Calculated properties

At the transition-state theory on rev-vdW-DF2//r2SCAN+rVV10 (no better than guessing on published processes) level, the initial uptake of (2,4-dimethylpentadienyl)(ethylcyclopentadienyl)ruthenium after the inhibitor 3-hexyne (100 Pa; a layer with a one-molecule gap in each cell wherever it stays) on bare TiN(100) versus amorphous SiO2 with 4.1 OH per nm² (precursor at 10 Pa) (remark: this method missed its lab check on sticking probabilities; first steps on ideal surfaces, not a film's selectivity; one patch of a glass that a learned potential made; the limits are for a further step that takes 1 s or no time; the slab has a lower form; this approach missed its lab check on selectivity; uptake on SiO2 is rough; uptake on TiN(100) may be too low) shows a lower limit of log10 of the uptake rate on TiN(100) over that on SiO₂ at 150 °C of -10.3, a lower limit of log10 of the uptake rate on TiN(100) over that on SiO₂ at 250 °C of -2.9, an upper estimate of the log10 relative uptake rate, TiN (100) versus SiO₂, at 150 °C of 2.4 and an upper estimate of the log10 relative uptake rate, TiN (100) versus SiO₂, at 250 °C of 1.2.